Within PBEsol, a (110)-oriented Pt8Ta surface [I4/mmm, No. 139] (d_slab = 11.8 Å) is found to have an average DOS within approximately ±0.2 eV of the Fermi level of 0.985 states/eV per atom.
Within r²SCAN, Sn2AgAs3 [Cc, No. 9] is found to have a mean atomic volume of 27.8 Å³ per atom.
Ga substituting for Si in Ge5Si [P31m] (1 in 6) was studied in HSE06, where its calculated width of the largest electronic gap close to E_F equals 0.453 eV and its calculated electronic gap between occupied and empty levels equals 0.000 eV.
A neutral V_Zr center (15-fold site) in InZr3N [Cmcm, No. 63] (30-atom supercell, referenced to the pure elements) was studied in optB88-vdW (remark: doubtful: it includes the strain energy of another functional's geometry), where its energy of formation equals 3.08 eV.
a (001)-oriented indium diiodide surface [Pnna, No. 52] (d_slab = 16.6 Å) was studied in AM05, where its ionisation energy equals 6.09 eV.
Within HSE06, a (010)-oriented Ga3InN2As2 surface [Cm, No. 8] (d_slab = 5.4 Å) (remark: doubtful: it includes the strain energy of another functional's geometry) is found to have a surface energy of 0.14 J m-2.
Within HSE06, a neutral Nb_Al center (next to 8 Al and 4 Mo) in Al12Mo2NbTi [I4/mmm, No. 139] (32-atom supercell, referenced to the pure elements) (remark: doubtful: it includes the strain energy of another functional's geometry) is found to have an energy of formation of 0.61 eV.
Within r²SCAN+D3(BJ)-ATM+SOC, a (11-20)-oriented ordered AlP0.5Sb0.5 surface [R3m, No. 160] (d_slab = 10.3 Å) is found to have a calculated smallest direct gap of 1.116 eV.
Within r²SCAN+rVV10, a (010)-oriented FeSc2C2 surface [C2/m, No. 12] (d_slab = 9.2 Å) is found to have a calculated band-gap energy of 0.00 eV.
a (100)-oriented AlInCu2Te4 surface [I-4, No. 82] (d_slab = 6.1 Å) was studied in PBEsol, where its E_vac − E_CBM equals 3.91 eV.
Within r²SCAN+D4, Ga3AlP2As2 [P-1, No. 2] is found to have a formation energy from the elements of -0.33 eV per atom.
A neutral He_i center in TiZr4HfSc2 [P4/mmm, No. 123] (32-atom simulation cell) was studied in PBEsol, where its average DOS within approximately ±0.4 eV of the Fermi level equals 1.347 states/eV per atom.